Formula & Functional & Remark & Adsorption energy at the step's foot, from the free atom (negative if bound) [eV] \\
\hline
single Hf adatom at an A step (with a square microfacet) of Ir(111) & r2SCAN+rVV10 & this method missed its lab check on metal adatoms & -9.753 \\
lone aluminum adatom at an A step on Al(111) whose edge has tungsten in every second site & DFT (PBEsol) & the same calculation in r2SCAN+rVV10 missed its lab check on metal adatoms; the adatom is metastable, as it's lower once it enters or rearranges the surface; probably depends on the cell's size; the added element's arrangement is assumed & -4.154 \\
a single Au adatom at an A step (with a square microfacet) of Rh(111) & RPBE & the same calculation in r2SCAN+rVV10 missed its lab check on metal adatoms & -2.968 \\